First-principles data

polar Pca2₁ orthorhombic ZrO2 (clamped to the polar phase's (101) plane at +3% biaxial strain, in its own lowest orientation) was studied in r2SCAN+rVV10, where its cell volume normalized per cation site equals 35.08 Å³ and its mean in-plane stress (tensile positive) equals 8.8 GPa.

Within r2SCAN on HSE06 geometries, In on Sn's site next to In on Sn's site in rutile SnO2 [P42/mnm] (charge -1, spin 1/2, about Cs symmetry, nucleus: Sn with 6 O at 2.05 to 2.08 Å, 4.76 Å from the atom with the most spin, mean of 2 alike) is found to have a net spin within the atom's Voronoi cell of 0.000 electrons.

one V atom on a free-standing 1H-WSe2 sheet with an O impurity on one Se site of the upper surface was studied in RPBE on r2SCAN+rVV10 geometries (remark: the same calculation in r2SCAN+rVV10 missed its lab check; the path crosses beside the opening), where its penetration transition-state energy vs. free atom equals -0.05 eV and its energy difference between the penetration transition state and an adatom on the pristine sheet, positive if the transition state is higher equals 1.10 eV.

Within LAK on r2SCAN geometries, an H atom (neighbours Ga at 1.51 Å (which has 3 O); nearest O at 2.56 and 2.58 Å) at an O vacancy holding one H (charge -1; as H on metal; the missing O was bonded to 1 In and 2 Ga; nearest metals Ga at 1.7 Å, Ga at 1.9 Å, In at 2.2 Å, In at 3.2 Å and Ga at 3.5 Å) in a-InGaO (In:Ga = 1:2) (remark: such values missed their lab check, which had only other elements; a learned potential made the glass; the structure isn't a minimum in HSE06; metals trap two of the electrons, and in HSE06 such forms are almost never as stable as charge +1) is found to have an electric quadrupole coupling constant C_Q of the ²H nucleus of 0.091 MHz and a quadrupolar asymmetry parameter η_Q of 0.04.

A hydrogen–tin defect pair (H_i–Sn_Ge) in diamond-cubic Ge (at the measured lattice, charge 0, spin 1/2, about C3v symmetry, nucleus: Ge with 3 Ge at 2.43 to 2.45 Å and 1 Sn at 2.60 Å, 2.6 Å from the atom with the most spin, mean of 3 alike) was studied in r2SCAN on HSE06 geometries (remark: this charge is never the stable one; sensitive to the k-mesh), where its net spin within the atom's Voronoi cell equals 0.031 electrons.

Be on Ga's site next to Ca on Ga's site in wurtzite GaN [P63mc] (charge -1, spin 1/2, about C1 symmetry, nucleus: N with 1 Be at 1.80 Å, 2 Ga at 1.96 to 1.98 Å and 1 Ca at 2.25 Å, with the most spin) was studied in PBEsol on HSE06 geometries, where its a_iso(¹⁴N) equals 20.8 MHz, its nitrogen-14 anisotropic hyperfine parameter (A∥ − a)/2 equals 27.0 MHz, its C_Q(¹⁴N) equals 2.36 MHz and its net spin within the atom's Voronoi cell equals 0.580 electrons.

Within HSE06+D3(BJ), a twofold-coordinated O with a dangling bond (bonded to two Hf) near the a-HfO2/monolayer-WS2 interface (1.5 Å into the amorphous HfO2 from interface 2) (remark: one site in one model; a metastable level; this method missed its lab check) is found to have a +1/0 transition energy above the valence-band top of single-layer WS2 of 0.15 eV and a 0/-1 transition energy above the valence-band top of single-layer WS2 of 0.06 eV.

A Ga atom (bonded to 5 O; 2.68 Å from the defect) at interstitial H (charge -1; as a hydroxyl; nearest metals Ga at 2.5 Å, Zn at 2.5 Å, Zn at 2.6 Å, Ga at 2.7 Å and In at 2.9 Å) in amorphous oxide with a metal composition of In:Ga:Zn = 1:3:2 was studied in HSE06 on r2SCAN geometries (remark: such values missed their lab check; a learned potential made the glass; metals trap two of the electrons, and in HSE06 such forms are almost never as stable as charge +1; includes a lasting rearrangement of the glass), where its C_Q(⁷¹Ga) equals 16.0 MHz.

Within ωB97M-V//r2SCAN+rVV10, the reaction NH3(g) → NH2* + H* (dissociative adsorption) at two neighbouring top atoms (bare C and bare C) on diamond (111) (H-terminated apart from the reacting site) (0.88 nm² cell) (remark: r2SCAN+rVV10 missed its lab check on barriers; a spin crossing wasn't calculated; its electronic state is in doubt) is found to have an E_a from the adsorbed state of 0.72 eV and an activation energy for the back reaction of 4.19 eV.

Al on Si's site next to F on O's site in Si2N2O [Cmc21] (charge -1, spin 1/2, about C1 symmetry, nucleus: Si with 1 O at 1.63 Å and 3 N at 1.71 to 1.73 Å, 3.1 Å from the atom with the most spin) was studied in PBEsol on HSE06 geometries (remark: this charge is never the stable one), where its net spin within the atom's Voronoi cell equals 0.016 electrons.

An O atom (bonded to 3 In and 1 Zn; 2.89 Å from the defect) at an O vacancy with one H 4.4 Å away (charge -1; as H on metal; the missing O was bonded to 3 In; the metals nearest to the vacant site are In at 1.5 Å, In at 2.2 Å, Ga at 2.5 Å, In at 2.7 Å and In at 3.5 Å) in amorphous In-Ga-Zn oxide (In:Ga:Zn = 3:1:2) was studied in r2SCAN (remark: such values missed their lab check; a learned potential made the glass; it may ionize in a larger cell; metals trap two of the electrons, and in HSE06 such forms are almost never as stable as charge +1; includes a lasting rearrangement of the glass), where its NQCC C_Q for ¹⁷O equals 1.93 MHz and its quadrupolar asymmetry parameter η_Q equals 0.58.

a single Na adatom on monolayer MoS2 was studied in r2SCAN+rVV10 (remark: this method missed its lab check on barriers; may depend on the cell and k-mesh), where its adatom migration barrier for hopping in the most favourable direction equals 0.103 eV.

The recoil ejection of O from the surface of adsorbate-free amorphous InGaZnO4 (kick along the outward normal to the O atom, which has 2 O-Ga bonds to the surface and lies 0.38 Å below the highest atom, 1.16 nm² cell at 0 K) was studied in r2SCAN (remark: not checked against measurements; a learned potential made the glass), where its unrelaxed binding energy of O (cost of removal as a neutral atom, all atoms fixed) equals 6.23 eV.

A Si atom (in SiH3; bonded to 3 H, and to N of the surface) of reacted Si2H6 (split into H5NSi (with NH2 from the slab, with no bond to the surface) and SiH3 (on Si)) on Si(100)-(2×1), with one NH2 and one H on each dimer, and every NH2 on the same side of the row (coverage 0.85 per nm²) was studied in HSE06 ΔSCF on r2SCAN+rVV10 geometries (remark: not checked against measurements; other products may be lower), where its Si 2p3/2 binding energy minus that of Si bonded to 3 H and Si in gaseous Si2H6 equals -1.15 eV.

the gas-phase ligand exchange via proton transfer InCl3 + CH3C(O)OH → In(CH3C(O)O)Cl2 + HCl was studied in ωB97M-V//ωB97X-D3(BJ), where its Eckart-barrier tunneling enhancement factor at the highest saddle point at 100 °C equals 1, its Eckart-barrier tunneling enhancement factor at the highest saddle point at 200 °C equals 1, its Eckart-barrier tunneling enhancement factor at the highest saddle point at 300 °C equals 1 and its Eckart-barrier tunneling enhancement factor at the highest saddle point at 400 °C equals 1.

A Zn atom (bonded to 4 O; 3.55 Å from the defect) at an O vacancy holding one H (charge -1; as H on metal; the missing O was bonded to 2 In and 2 Zn; nearest metals Zn at 1.5 Å, In at 1.7 Å, Zn at 2.1 Å, In at 2.5 Å and In at 3.5 Å) in amorphous In-Ga-Zn oxide (In:Ga:Zn = 2:1:3) was studied in LAK on r2SCAN geometries (remark: such values missed their lab check; a learned potential made the glass; it may ionize in a larger cell; metals trap two of the electrons, and in HSE06 such forms are almost never as stable as charge +1), where its C_Q (e²qQ/h) of ⁶⁷Zn equals 26.9 MHz.

An In atom (bonded to 6 O at 2.08 to 2.29 Å) in a-InZnO (In:Zn = 5:1) (defect-free, quenched sample 6) was studied in r2SCAN (remark: such values missed their lab check, which had only other elements; a learned potential made the glass), where its ¹¹⁵In quadrupolar coupling constant C_Q equals -231 MHz and its quadrupolar asymmetry parameter η_Q equals 0.48.

A B atom (in B2H6; bonded to 4 H) of reacted B2H6 (rearranged) on clean MgO(100) (coverage 0.71 per nm²) was studied in HSE06 ΔSCF on r2SCAN+rVV10 geometries (remark: its lab check passed, but had no case like this; other products may be lower), where its BE(B 1s) relative to E_vac of the surface prior to adsorption (single-line experimental calibration) equals 192.91 eV.

the reactant complex of the gas-phase addition Nb((CH3)3CN)(N(CH3)2)3 + SiH2Cl2 → Nb(SiH2ClNC(CH3)3)(N(CH3)2)3Cl (singlet) was studied in r2SCAN-D4//ωB97X-D3(BJ) (remark: not checked against measurements), where its relative enthalpy at 298 K (vs. separated reactants) equals -42.9 kJ/mol.

a single Sn adatom at a B step (with a triangular microfacet) of Ti(0001) was studied in PBEsol (remark: the same calculation in r2SCAN+rVV10 missed its lab check on barriers; the adatom is metastable, as it's lower once it enters or rearranges the surface; the program warned about an electronic state), where its upper-terrace surface diffusion activation energy, hop mechanism equals 0.131 eV, its ΔE_ES for the hopping mechanism, E_TS(descent) − E_TS(terrace) equals 1.003 eV and its ES barrier for descent by exchange, E_saddle(step) − E_saddle(terrace) equals 0.002 eV.

polar α-In2Se3-type monolayer Al2Se3 covered with a monolayer of HfSe2 (1×1 on 1×1 cells, the polar layer strained to fit, the polar layer's dipole away from HfSe2, which lies on its sixfold side) was studied in r2SCAN+rVV10 (remark: not checked against measurements), where its E_v(HfSe2) − E_v(polar layer) equals 0.995 eV, its HfSe2 VB edge position relative to E_vac below the polar layer equals -3.930 eV, its CBM offset ΔE_CBM of HfSe2 referenced to the polar layer equals -0.171 eV and its conduction band edge E_c of HfSe2 with respect to the vacuum level beneath the polar layer equals -3.029 eV.

Within rev-vdW-DF2, the reaction Mo(acac)3* + O* → Mo(CH3C(O)CC(CH3)O)(acac)2* + OH* on Mo(110) precovered with 6.8 O per nm² (1.75 nm² cell, acac: acetylacetonate) (remark: this method missed its lab check on clean surfaces' barriers; close to its periodic image, so may depend on the cell's size; the clean surface's cell may differ in width) is found to have a ΔΔE_TS (covered − clean, each vs. gas phase) of 2.53 eV.

Within r2SCAN, an O atom (bonded to 1 Ga and 3 Zn at 1.86 to 2.04 Å) in a-GaZnO (Ga:Zn = 1:1) (defect-free, quenched sample 8) (remark: such values missed their lab check; a learned potential made the glass) is found to have a NQCC C_Q for ¹⁷O of -2.87 MHz and a quadrupolar asymmetry parameter η_Q of 0.51.

Within r2SCAN-D4//ωB97X-D3(BJ), the reaction TeCl(NiPr2)(g) + e⁻ → TeCl(g) + NiPr2⁻(g) (remark: not checked against measurements) is found to have a thermochemical reaction threshold ΔE(0 K) of 1.15 eV.